Simulation summary

When Hf₀.₅Zr₀.₅O₂, polar orthorhombic phase (Pca21) ((001) film, +1% biaxial strain, Hf₁₆Zr₁₆O₆₄ SQS cell, homogeneous polarization switching via the tetragonal phase) is calculated with HSE06 on r²SCAN+rVV10 geometries, the computed band gap (at the transition state) is 6.05 eV.

We ran DD-PBE0 on r²SCAN+rVV10 geometries on an anatase TiO₂ supercell of 8 formula units with 1 B and 1 Ta substituting for Ti (stress-free P1 structure, lowest-energy arrangement identified) (remark: not checked against measurements) and found that its computed band gap is 3.82 eV.

We ran DD-PBE0 on r²SCAN+rVV10 geometries on perovskite-type CaTiO₃ in which lanthanum replaces 1 of the calcium atoms and aluminum replaces 1 of the titanium atoms in 8 formula units (one special quasirandom structure, stress-free, space group P1) (remark: not checked against measurements) and found that its computed band gap is 3.82 eV.

When a rocksalt (RS) Al₀.₆₇Sc₀.₃₃N supercell with substitutional doping of 8.33 Be per 100 cations and 8.33 O per 100 anions (fully relaxed Al₂₈Sc₁₆Be₄N₄₄O₄ supercell, one special quasi-random structure) is calculated with HSE06 on r²SCAN+rVV10 geometries (remark: this method missed its lab check), the computed band gap (counting any defect levels) is 2.74 eV.

When zinc blende ZnO co-doped with 25% Na and 25% Ga on the cation sites (fully relaxed Zn₂₄Na₁₂Ga₁₂O₄₈ supercell, one special quasi-random structure) is calculated with HSE06 on r²SCAN+rVV10 geometries (remark: this method missed its lab check), the computed band gap (counting any defect levels) is 1.66 eV.

We ran PBEsol on (In, F) co-doped rutile TiO₂ with 2 In replacing Ti and 2 F replacing O in 8 formula units (lowest arrangement found, stress-free, space group Amm2) (remark: not checked against measurements) and found that its computed band gap is 2.13 eV.

We ran r2SCAN on Hf₀.₅Zr₀.₅O₂ with the monoclinic P21/c structure, Eu acceptors on 6.25% of the cation sublattice, O-site vacancies (1.56%) providing charge compensation (fully relaxed Hf₁₅Zr₁₅Eu₂O₆₃ supercell, one special quasi-random structure) (remark: not checked against measurements; 4f levels left out) and found that its computed band gap (counting any defect levels) is 4.01 eV.

We ran PBEsol on antipolar orthorhombic (Pbca) ZrO2 with Ti on 9.38% of the cation sites (stress-free, one quasi-random Zr29Ti3O64 cell) (remark: not checked against measurements) and found that its computed band gap (counting any defect levels) is 2.98 eV.

We ran HSE06 on r²SCAN+rVV10 geometries on polar orthorhombic (Pca21) Hf₀.₅Zr₀.₅O₂ with La on 6.25% of the cation sites and compensating vacancies on 1.56% of the O sites (coherent with the (111) plane of the polar phase at +2% biaxial strain, in its own most stable orientation, one SQS supercell (Hf₁₅Zr₁₅La₂O₆₃)) (remark: not checked against measurements) and found that its computed band gap (counting any defect levels) is 5.03 eV.

We ran HSE06 on r²SCAN+rVV10 geometries on wurtzite-type Al₀.₇₅Sc₀.₂₅N with lanthanum substituted on 4.17% of the cation sites (cell relaxed to zero stress, single Al₃₄Sc₁₂La₂N₄₈ SQS, lowest-energy polarization inversion path found with no imposed uniformity, 48 f.u.) and found that its computed band gap (at the transition state) is 3.97 eV.

When HfO₂ with the monoclinic P21/c structure, Er acceptors on 6.25% of the cation sublattice, O-site vacancies (1.56%) providing charge compensation (fully relaxed Hf₃₀Er₂O₆₃ supercell, one special quasi-random structure) is calculated with HSE06 (remark: not checked against measurements; 4f levels left out), the computed band gap (counting any defect levels) is 5.41 eV.

We ran HSE06 on r²SCAN+rVV10 geometries on wurtzite-type AlN with scandium substituted on 16.7% of the cation sites ((0001) epitaxial film, +3% biaxial strain, alloy modeled by one Al₄₀Sc₈N₄₈ SQS) (remark: this method missed its lab check) and found that its computed band gap (counting any defect levels) is 4.56 eV.

We ran HSE06 on wurtzite-type Ga₀.₇₅Sc₀.₂₅N with boron substituted on 12.5% of the cation sites (fully relaxed Ga₃₀Sc₁₂B₆N₄₈ supercell, one special quasi-random structure) (remark: this method missed its lab check) and found that its computed band gap (counting any defect levels) is 3.11 eV.

When Zr-doped wurtzite AlN with Zr on 6.25% of cation sites and charge-compensating vacancies on 2.08% of cation sites (fully relaxed Al₄₄Zr₃N₄₈ supercell, one special quasi-random structure) is calculated with HSE06 (remark: this method missed its lab check), the computed band gap (counting any defect levels) is 3.76 eV.

We ran HSE06 on r²SCAN+rVV10 geometries on AlN in the NaCl (B1) structure containing 41.7% erbium on the metal sites (fully relaxed Al₂₈Er₂₀N₄₈ supercell, one special quasi-random structure) (remark: this method missed its lab check; 4f levels left out) and found that its computed band gap (counting any defect levels) is 2.46 eV.

We ran HSE06 on r²SCAN+rVV10 geometries on polar orthorhombic (Pca21) ZrO2 with Y on 6.25% of the cation sites, compensating vacancies on 1.56% of the O sites and uncompensated vacancies on 3.12% of the O sites (stress-free, one quasi-random Zr30Y2O61 cell, uniform polarization reversal with oxygen crossing the cation planes, through Pbcm) and found that its computed band gap (at the transition state) is 1.16 eV.

We ran HSE06 on Al,F-codoped polar orthorhombic ZrO₂ (Pca2₁) with Al on 12.5% of cation sites and F on 6.25% of anion sites (fully relaxed Zr₂₈Al₄O₆₀F₄ supercell, one special quasi-random structure) (remark: not checked against measurements; the polar phase is strongly distorted; a more distorted form of the stress-free polar phase is lower) and found that its computed band gap (counting any defect levels) is 5.79 eV.

We ran PBEsol on polar orthorhombic (Pca21) ZrO₂ with Ga on 6.25% of the cation sites and compensating vacancies on 1.56% of the O sites ((001) epitaxial film, -3% biaxial strain, alloy modeled by one Zr₃₀Ga₂O₆₃ SQS) (remark: not checked against measurements) and found that its computed band gap (counting any defect levels) is 3.66 eV.

When GaN, layered hexagonal, buckling suppressed by constraint, In dopant on 33.3% of cation sites (fully relaxed Ga₃₂In₁₆N₄₈ supercell, one special quasi-random structure) is calculated with HSE06 on r²SCAN+rVV10 geometries (remark: this method missed its lab check), the computed band gap (counting any defect levels) is 1.94 eV.

We ran HSE06 on r²SCAN+rVV10 geometries on Pca2₁ ZrO₂ with 6.25% Ge on the cation sites (coherent with the (001) plane of the polar phase at +2% biaxial strain, in its own most stable orientation, one SQS supercell (Zr₃₀Ge₂O₆₄)) (remark: not checked against measurements) and found that its computed band gap (counting any defect levels) is 5.48 eV.

When polar orthorhombic (Pca21) ZrO₂ with Sr on 3.12% of the cation sites and compensating vacancies on 1.56% of the O sites (coherent with the (111) plane of the polar phase at -2% biaxial strain, in its own most stable orientation, one SQS supercell (Zr₃₁SrO₆₃)) is calculated with HSE06 on r²SCAN+rVV10 geometries (remark: not checked against measurements), the computed band gap (counting any defect levels) is 5.10 eV.

When Pca2₁ Hf₀.₅Zr₀.₅O₂ with 18.8% Ge on the cation sites (fully relaxed Hf₁₃Zr₁₃Ge₆O₆₄ supercell, one special quasi-random structure) is calculated with HSE06 on r²SCAN+rVV10 geometries (remark: not checked against measurements; the polar phase is strongly distorted), the computed band gap (counting any defect levels) is 5.18 eV.

When TiO₂ with a rutile-type crystal structure ((001) film coherently strained to RhO₂, space group P42/mnm) is calculated with LDA (remark: not checked against measurements), the computed band gap is 1.86 eV.

When HfO₂ with the monoclinic P21/c structure, Pb acceptors on 3.12% of the cation sublattice, O-site vacancies (1.56%) providing charge compensation (fully relaxed Hf₃₁PbO₆₃ supercell, one special quasi-random structure) is calculated with r2SCAN (remark: not checked against measurements), the computed band gap (counting any defect levels) is 3.40 eV.

When the P21/c monoclinic phase of ZrO₂ with Ca dopants on 3.12% of cation sites and Nb co-dopants on 6.25% (fully relaxed Zr₂₉Nb₂CaO₆₄ supercell, one special quasi-random structure) is calculated with PBEsol (remark: not checked against measurements), the computed band gap (counting any defect levels) is 3.09 eV.

When polar orthorhombic (Pca21) ZrO2 with Ba on 3.12% of the cation sites and compensating vacancies on 1.56% of the O sites ((001) film at -3% biaxial strain, one quasi-random Zr31BaO63 cell, lowest unconstrained path found for polarization reversal in 32 formula units) is calculated with HSE06 on r²SCAN+rVV10 geometries, the computed band gap (at the transition state) is 5.21 eV.

We ran HSE06 on r²SCAN+rVV10 geometries on antipolar o-Hf₀.₅Zr₀.₅O₂ (Pbca) containing 12.5% Y and 6.25% Ti on a cation basis plus compensating V_O on 3.12% of the O sublattice (fully relaxed Hf₁₃Zr₁₃Y₄Ti₂O₆₂ supercell, one special quasi-random structure) (remark: not checked against measurements) and found that its computed band gap (counting any defect levels) is 4.44 eV.

When brookite TiO2 with 1 Si for Ti in 8 formula units (stress-free, space group P1) is calculated with HSE06 on r²SCAN+rVV10 geometries (remark: not checked against measurements; the brookite cell's phonons weren't tested), the computed band gap is 3.83 eV.

When tetragonal P42/nmc ZrO₂ co-doped with Gd on 6.25% of cation sites and F on 3.12% of anion sites (fully relaxed Zr₃₀Gd₂O₆₂F₂ supercell, one special quasi-random structure) is calculated with HSE06 on r²SCAN+rVV10 geometries (remark: not checked against measurements; 4f levels left out), the computed band gap (counting any defect levels) is 5.72 eV.

When wurtzite-type Al₀.₆₇Sc₀.₃₃N with gadolinium substituted on 8.33% of the cation sites (cell relaxed to zero stress, single Al₂₈Sc₁₆Gd₄N₄₈ SQS, lowest-energy polarization inversion path found with no imposed uniformity, 48 f.u.) is calculated with HSE06 on r²SCAN+rVV10 geometries (remark: 4f levels left out), the computed band gap (at the transition state) is 3.46 eV.

We ran LDA on polar orthorhombic (Pca21) HfO2 with Sc on 6.25% of the cation sites and compensating vacancies on 1.56% of the O sites ((111) film at -1% biaxial strain, one quasi-random Hf30Sc2O63 cell) (remark: not checked against measurements) and found that its computed band gap (counting any defect levels) is 3.44 eV.

When GaN, layered hexagonal, buckling suppressed by constraint, B dopant on 8.33% of cation sites (in-plane cell vectors of the wurtzite phase's (0001) plane scaled by -3% biaxial strain, one special quasi-random Ga₄₄B₄N₄₈ cell) is calculated with HSE06 on r²SCAN+rVV10 geometries (remark: this method missed its lab check), the computed band gap (counting any defect levels) is 3.03 eV.